Simulation summary

crystal	space group	theory	result
Ti-Pd-In compound TiPdIn	P63/mmc, no. 194	MACE-MPA-0 (machine-learned potential)	bulk modulus 110 GPa
Al3P2N	I-4m2	HSE06	calculated direct gap E_g,dir 1.690 eV